{"compound": "tantalum monophosphide", "space_group": "P-6m2, hexagonal", "method": "PET-OMat-S (machine-learned potential)", "G_VRH [GPa]": 125.0, "Young's modulus E in the Hill approximation [GPa]": 309.5, "elastic constant C11 [GPa]": 288.3, "elastic constant C12 [GPa]": 124.7, "elastic constant C13 [GPa]": 136.0, "elastic constant C33 [GPa]": 436.9}